r2SCAN+rVV10 run on C₁₂H₂₄Br₂N₆S₃Zn in R3 finished: enthalpy of formation = -0.18 eV atom⁻¹
r2SCAN run on CuSr₂Te₂F₂ in P-4m2 finished: enthalpy of formation = -2.37 eV atom⁻¹
r2SCAN run on FeVTi₄ in C2/m finished: enthalpy of formation = 0.00 eV atom⁻¹
r2SCAN+U run on SrCoP₂O₈ in R-3 finished: enthalpy of formation = -2.31 eV atom⁻¹
r2SCAN+rVV10 run on Hf₅Te₈ in C2/m finished: enthalpy of formation = -0.94 eV atom⁻¹
r2SCAN+rVV10 run on La₄CICl₄ in C2/m finished: enthalpy of formation = -1.92 eV atom⁻¹
r2SCAN run on CoPdAs in P4/nmm finished: enthalpy of formation = -0.28 eV atom⁻¹
r2SCAN+rVV10 run on CH₄I in Ama2 finished: enthalpy of formation = -0.16 eV atom⁻¹